Computed values

the gas-phase silylation SiH3N(CH3)2 + SiH2Cl2 → CH3N(CH3)SiH2SiHCl2 + H2 by ωB97X-D3(BJ) => S(TS) − S(separated reactants) at 298 K and 1 bar on the singlet spin surface -173.3 J/(mol K), vibrational zero-point component of Δ‡H on the singlet PES referenced to the separated reactants 0.0 kJ mol⁻¹
vapor-phase conversion of WCl6 and CH3 into WCl5 and CH3Cl by an abstraction mechanism by ωB97X-D3(BJ) => ΔS‡ (298 K, 1 bar, doublet path, vs. separated reactants) -99.5 J/(mol K), zero-point energy of the doublet transition state relative to the separated reactants 6.9 kJ mol⁻¹
gas-phase protolysis Ir(MeCp)(chd) + N2H4 → Ir(NH2NH)(chd) + MeCpH, MeCpH: 1-methylcyclopentadiene, chd: 1,3-cyclohexadiene by ωB97X-D3(BJ) => S(TS) − S(separated reactants) at 298 K and 1 bar on the singlet spin surface -183.8 J/(mol K), vibrational zero-point component of Δ‡H on the singlet PES referenced to the separated reactants -9.2 kJ mol⁻¹
gas-phase ligand exchange between MoO2Br2 and SiH2Cl2 to form MoH(O)2Br and SiHBrCl2 by ωB97X-D3(BJ) => S(TS) − S(separated reactants) at 298 K and 1 bar on the singlet spin surface -173.6 J/(mol K), vibrational zero-point component of Δ‡H on the singlet PES referenced to the separated reactants 3.4 kJ mol⁻¹
gas-phase reaction SiCl(CH3)3 + cyclo[OSiH2OSiH2OSiH2OSiH2] → Si(CH3)3(OSiH2OSiH2OSiH2OSiH2Cl), second reactant: a molecular model of a siloxane ring of four Si; surface modeled: silica by ωB97X-D3(BJ) => S(TS) − S(separated reactants) at 298 K and 1 bar on the singlet spin surface -207.3 J/(mol K), vibrational zero-point component of Δ‡H on the singlet PES referenced to the separated reactants 8.0 kJ mol⁻¹
gas-phase abstraction Ru(cymene)(tmm) + OH → Ru(cyclo[C(CH(CH2)(CH3))CHCHC(CH3)CHCH])(tmm) + H2O, cymene: p-cymene, tmm: trimethylenemethane by ωB97X-D3(BJ) => ΔS‡ (298 K, 1 bar, doublet path, vs. separated reactants) -154.5 J/(mol K), zero-point energy of the doublet transition state relative to the separated reactants -2.9 kJ mol⁻¹
gas-phase ligand exchange MoCp2Cl2 + AlH3 → MoHCp2Cl + AlH2Cl by ωB97X-D3(BJ) => S(TS) − S(separated reactants) at 298 K and 1 bar on the singlet spin surface -160.3 J/(mol K), vibrational zero-point component of Δ‡H on the singlet PES referenced to the separated reactants 6.1 kJ mol⁻¹
gas-phase oxidative addition RhCp(CO) + H2O → RhHCp(OH)(CO) by ωB97X-D3(BJ) => S(TS) − S(separated reactants) at 298 K and 1 bar on the singlet spin surface -155.2 J/(mol K), vibrational zero-point component of Δ‡H on the singlet PES referenced to the separated reactants 1.6 kJ mol⁻¹
reaction of TiBr4 with CH3OH to form Ti(CH3O)Br3 and HBr in the gas phase by ωB97X-D3(BJ) => S(TS) − S(separated reactants) at 298 K and 1 bar on the singlet spin surface -146.2 J/(mol K), vibrational zero-point component of Δ‡H on the singlet PES referenced to the separated reactants -11.7 kJ mol⁻¹
gas-phase oxidative addition IrCp(CO) + CH3OH → IrH(CH3O)Cp(CO) by ωB97X-D3(BJ) => S(TS) − S(separated reactants) at 298 K and 1 bar on the singlet spin surface -184.2 J/(mol K), vibrational zero-point component of Δ‡H on the singlet PES referenced to the separated reactants -4.2 kJ mol⁻¹
the gas-phase reaction HfCl4 + Si(OH)(CH3)(OSiH3)2 → Hf(OSi(CH3)(OSiH3)2)Cl3 + HCl, second reactant: a molecular model of a silanol beside a methyl; surface modeled: a low-k organosilicate by ωB97X-D3(BJ) (remark: another of the model's groups binds in the highest saddle, which may lie too low) => S(TS) − S(separated reactants) at 298 K and 1 bar on the singlet spin surface -211.6 J/(mol K), vibrational zero-point component of Δ‡H on the singlet PES referenced to the separated reactants -4.9 kJ mol⁻¹
gas-phase conversion of Ti(CH3)Cl3 to Ti(SiH3)(CH3)Cl2 via silylation by SiH4 with release of HCl by ωB97X-D3(BJ) => S(TS) − S(separated reactants) at 298 K and 1 bar on the singlet spin surface -137.0 J/(mol K), vibrational zero-point component of Δ‡H on the singlet PES referenced to the separated reactants 0.5 kJ mol⁻¹